{"formula": "Hf2PdCu", "sg": "P4/mmm", "xc": "r2SCAN+SOC", "density of states within about 0.2 eV of the Fermi level [states/eV per atom]": 0.836, "mean Fermi velocity [10⁵ m/s]": 3.348}